With r²SCAN, we obtain for an unsaturated Ga bond with As_2O back-bonds near the interface of Al₂O₃ on cation-terminated In₀.₅Ga₀.₅As(001) (0.5 Å into the In0.5Ga0.5As from interface 2, the lower cation-terminated (001) face of In0.5Ga0.5As against Al2O3, total charge 0, reaction: Ga-H + HF → Ga-F + H2) (remark: one path at one site in one model; not checked against measurements) an activation energy of the forward reaction of 0.12 eV, an Ea,rev of 0.80 eV and an energy of the final state relative to the initial state of -0.68 eV.
Calculations on an unsaturated bond on a Si atom bonded to three other Si atoms, close to the interface of HfO₂ on Si(001) (0.6 Å into the Si from interface 1, the upper (001) face of Si against HfO2, total charge 0, reaction: Si• + H2 → Si-H + H) with RPBE (remark: one path at one site in one model; the released atom ends up bonded, not free; the same calculation in HSE06 missed its lab check) yield an activation energy of the forward reaction of 1.02 eV, an Ea,rev of 0.75 eV and an energy of the final state relative to the initial state of 0.26 eV.